- rock-salt LaAs [Fm-3m], (001) surface, 9.3 Å film: PBE+D3(BJ) surface energy σ 0.8 J/m2
- ordered ZnS₀.₅Se₀.₅ [R3m], (112̄0) face, t_film = 7.9 Å: r2SCAN (remark: doubtful: it includes the strain energy of another functional's geometry) surface energy σ 0.4 J/m2